First-principles data

DFT-r2SCAN run on Cs2Ba3Mo3Re2O20 (I-4, #82) finished: atomic volume = 18.6 Å3/atom
DFT-HSE06 run on SrMg15O16 (Im-3m, #229) finished: theoretical bandgap = 6.07 eV
DFT-r2SCAN run on Y5Hf3N8 (R-3m, #166), H interstitial finished: interstitial hydrogen binding energy = -0.65 eV, excess volume of the cell with one added H atom over the pristine cell = 3.8 Å3, Δμ_tot of the cell upon incorporation of a single H atom = 0.00 μB
r2SCAN, without spin-orbit coupling, over all directions run on Mg8Zn3GaSe12 (Cm) finished: m_e* = 0.48 m0